{"compound": "ScCu3Ga2 (10-10)", "space_group": "P63/mmc", "system": "7.2 Å thick film", "method": "GGA-PBEsol", "electronic DOS in a window of about ±0.2 eV centered on the Fermi energy [states/eV per atom]": 0.512}
{"compound": "Sc3Ir2In3", "space_group": "P-62m", "method": "PET-OMAD-S (machine-learned potential)", "wavenumber of the lowest-lying optical phonon at the Brillouin zone centre (negative if imaginary) [cm⁻¹]": 77.28}
{"compound": "Ti2CuAl4 (11-20)", "space_group": "R3m", "system": "7.0 Å thick film", "method": "WC", "calculated energy band gap [eV]": 0.00}
{"compound": "ZrHf2S", "space_group": "Cmcm", "method": "r2SCAN+SOC", "average volume per atom [Å³ per atom]": 19.0}
{"compound": "altaite (lead(II) telluride)", "system": "Sn replacing Te (Sn_Te), 1 out of 16", "method": "optB88-vdW", "net spin magnetic moment per cell [μB]": 0.005, "largest local spin magnetic moment μ_spin [μB]": 0.001}
{"compound": "TaNi5", "space_group": "F-43m", "system": "neutral Ni-on-Ta antisite defect (Ni_Ta), 24-atom simulation cell", "method": "r²SCAN", "remark": "doubtful", "net spin magnetic moment per cell [μB]": 6.619, "largest local spin magnetic moment μ_spin [μB]": 0.987}
{"compound": "MoCrAs3P", "space_group": "Cm", "method": "r2SCAN+rVV10", "average volume per atom [Å³ per atom]": 15.3}
{"compound": "CdZnO2", "space_group": "P3m1", "system": "neutral O vacancy (V_O) (site 4 of 6), 36-atom supercell, elemental reference states", "method": "DFT-LDA", "remark": "doubtful: it includes the strain energy of another functional's geometry", "formation energy E_f [eV]": 4.40}
{"compound": "Ca3Ni7Zn2", "space_group": "C2/m", "system": "Cu replacing Zn (Cu_Zn), 1 out of 6", "method": "r²SCAN", "ΔE_sub [eV]": 0.46}
{"compound": "MgInSiN3", "space_group": "Cc", "method": "PET-MAD-S 1.6 (machine-learned potential)", "Hill shear modulus [GPa]": 88.23, "E_VRH [GPa]": 223.6, "ω_max(Γ) of the simulation cell [cm⁻¹]": 874.9, "isotropic Poisson ratio (VRH)": 0.267, "longitudinal sound speed in the polycrystalline material [km/s]": 7.611, "S-wave velocity of the polycrystalline material [km/s]": 4.291}
{"compound": "HfNb3CN2", "space_group": "C2", "system": "B substituting for C, 1 in 5", "method": "r2SCAN+SOC", "electronic DOS in a window of about ±0.4 eV centered on the Fermi energy [states/eV per atom]": 0.374}
{"compound": "MgYGaS4", "space_group": "Imma", "system": "neutral Mg-on-Ga antisite defect (Mg_Ga), 28-atom supercell, elemental reference states", "method": "SevenNet-0 (machine-learned potential)", "formation energy E_f [eV]": -1.10}
{"compound": "Al3PAs2 (010)", "space_group": "Imm2", "system": "11.9 Å thick film", "method": "DFT-LDA", "E_vac − E_CBM [eV]": 4.53}
{"compound": "Ti2In2N", "space_group": "R-3m", "system": "(10-11) surface, 8.1 Å film", "method": "HSE", "remark": "doubtful: it includes the strain energy of another functional's geometry", "γ_surf [J m⁻²]": 1.64}
{"compound": "cesium strontium fluoride", "space_group": "R-3c", "system": "Ba replacing Cs (Ba_Cs), 1 out of 6", "method": "r²SCAN", "lattice constant a [Å]": 6.748, "length of lattice vector c [Å]": 16.29, "⟨dNN⟩ (dopant site, 3-fold coordination) [Å]": 2.723, "relative variation of the volume per atom [%]": -0.122}
{"compound": "NaAgV2O4F4", "space_group": "P2/c", "system": "Zr replacing vanadium (Zr_V), 1 out of 8", "method": "GGA-PBEsol", "net spin magnetic moment per cell [μB]": 1, "largest local spin magnetic moment μ_spin [μB]": 0.221}
{"compound": "CuZrP2 (100)", "space_group": "P4/nmm", "system": "5.3 Å thick film", "method": "GGA-PBEsol", "work function Φ [eV]": 4.64}
{"compound": "Pb3SnSSe3", "space_group": "P1", "system": "neutral Se-on-Sn antisite defect (Se_Sn), 32-atom supercell, elemental reference states", "method": "r²SCAN", "formation energy E_f [eV]": 1.84}
{"compound": "NaSr2LaS4", "space_group": "P2/m", "system": "neutral S vacancy (V_S) (next to 2 La, 1 Na and 3 Sr), 32-atom simulation cell", "method": "HSE", "calculated largest eigenvalue gap in the neighborhood of the Fermi level [eV]": 2.184, "calculated energy gap between occupied and unoccupied states [eV]": 0.164, "net spin magnetic moment per cell [μB]": 0.000, "largest local spin magnetic moment μ_spin [μB]": 0.001}
{"compound": "YVO3", "space_group": "Pnma", "system": "Ba replacing Y (Ba_Y), 25% Ba-doped", "method": "SCAN+rVV10", "net spin magnetic moment per cell [μB]": 7, "largest local spin magnetic moment μ_spin [μB]": 1.738}
{"compound": "YScNb2O8", "space_group": "C2", "system": "Cl replacing O (Cl_O) (site 4 of 4), 1 out of 16", "method": "SOGGA11", "net spin magnetic moment per cell [μB]": 1, "largest local spin magnetic moment μ_spin [μB]": 0.586}
{"compound": "Sr2Au2PAs", "space_group": "P-6m2", "method": "GGA-PBEsol", "E_f [eV/atom]": -0.94}
{"compound": "MgV2HfO6", "space_group": "R3", "system": "Zr substituting for Hf, 1 in 4", "method": "r2SCAN+D3(BJ)", "net spin magnetic moment per cell [μB]": 16, "largest local spin magnetic moment μ_spin [μB]": 1.658}
{"compound": "Ge3Si", "space_group": "Cm", "system": "neutral Si-on-Ge antisite defect (Si_Ge) (site 5 of 12), 64-atom simulation cell", "method": "DFT-LDA", "calculated largest eigenvalue gap in the neighborhood of the Fermi level [eV]": 0.324, "calculated energy gap between occupied and unoccupied states [eV]": 0.324}